Task: estimate the PET-MAD-S 1.6 (machine-learned potential) result for Ag2AuGaF6 [C2/m] (remark: without LO-TO splitting).
Answer: highest phonon wavenumber at q = 0 (without LO–TO splitting) 548 1/cm

Task: estimate the EAM (force field) result for orthorhombic Co6 Ta1 W1 [Pmm2] (remark: without LO-TO splitting).
Answer: highest phonon wavenumber at q = 0 (without LO–TO splitting) 307 1/cm

Task: estimate the SevenNet-l3i5 (machine-learned potential) result for Sc2MnCuSn4 [Amm2] (remark: without LO-TO splitting).
Answer: highest phonon wavenumber at q = 0 (without LO–TO splitting) 200 1/cm

Q: What does PBEsol give for WCo3Si5 [I-4m2] (remark: without LO-TO splitting)?
A: The highest phonon wavenumber at q = 0 (without LO–TO splitting) is 421 1/cm.

Task: estimate the PBEsol result for trigonal ordered LaGaZn0.5Cd0.5 [P-3m1] (remark: without LO-TO splitting).
Answer: highest phonon wavenumber at q = 0 (without LO–TO splitting) 195 1/cm

Q: What does PET-OMat-S (machine-learned potential) give for Ba3Pd2Cd2 [Immm] (remark: without LO-TO splitting)?
A: The highest phonon wavenumber at q = 0 (without LO–TO splitting) is 127 1/cm.

Task: estimate the PET-OMAD-S (machine-learned potential) result for Al7AsSb6 [I-4m2] (remark: without LO-TO splitting).
Answer: highest phonon wavenumber at q = 0 (without LO–TO splitting) 341 1/cm

Task: estimate the EAM (force field) result for tetragonal Al4 Cu2 Fe1 [I4/mmm] (remark: without LO-TO splitting).
Answer: highest phonon wavenumber at q = 0 (without LO–TO splitting) 316 1/cm